## TiSiO4 (C2)
LAK results
electron effective mass: 2.34 m0

## Y2Sc3N5 (I4/mmm)
DFT (PBE) results
volume per atom: 13 Å³/atom

## MgCdZnO3 (P3m1), -1% biaxial strain in the (11-20) plane
DFT (PBEsol) results
remark: doubtful
mean high-frequency relative permittivity: 5.031
mean long-wavelength refractive index: 2.243

## ordered PbS0.25Se0.25Te0.5 (Pmm2), +1.6% biaxial strain in the (001) plane
optB86b-vdW results
remark: doubtful: the result may have an error that comes from the set-up or the analysis
electron effective mass: 0.17 m0

## Al8NAs4Sb3 (P3m1)
PET-OMat-S (machine-learned potential) results
volume per atom: 24 Å³/atom

## Li2H2OS (Pm)
DFT (PBEsol) results
remark: doubtful
hole effective mass m_h* harmonically averaged over directions: 0.737 m0

## HgAs2O6 (P-31m), +0.75% biaxial strain in the (0001) plane
HSE06@PBE results
calculated direct band gap: 3.159 eV

## Au3Ag2Sn (C2/m)
DFT (PBE) results
formation energy from the elements: 0.0 eV per atom

## MnCoS (F-43m)
RPBE results
calculated E_g: 0.0 eV

## Au3CuSi4 (P2/m)
PET-MAD-S 1.6 (machine-learned potential) results
remark: without LO-TO splitting
ω_max(Γ): 316 cm⁻¹

## PbSi3CGe3 (Pmm2)
SCAN results
density of states within about 0.2 eV of the Fermi energy: 0.011 states/eV per atom

## CuO (P42/mmc), +1.5% biaxial strain in the (001) plane
DFT (PBE) results
density of states within about 0.2 eV of the Fermi energy: 0.548 states/eV per atom
mean Fermi velocity ⟨v_F⟩: 3.018 10⁵ m/s
strain energy: 1.450 meV atom⁻¹

## SrCu2As2 (P-3m1), -1.2% biaxial strain in the (0001) plane
DFT (r2SCAN) results
strain perpendicular to the (0001) plane: 1.241 %

## cubic BaTiO3, +3% uniaxial strain along [001]
DFT (PBEsol) results
mass density: 6.041 g/cm^3
mean distance to the closest neighbouring atom: 2.155 Å
shortest Ba–neighbor distance in the first coordination shell: 2.795 Å
largest Ba–ligand distance in the first coordination shell: 2.848 Å
average lateral strain: -0.723 %
measured: unstrained BaTiO3 (cubic, Pm-3m): density = 6.017 g/cm³ (above 393 K)

## ordered Ge0.25Si0.75O2 (P3), +1.2% biaxial strain in the (0001) plane
rigid-ion Morse (force field) results
volume per atom: 18 Å³/atom

## Ge2SbGaTe5 (P3m1)
r²SCAN+rVV10 results
calculated E_g: 0.0 eV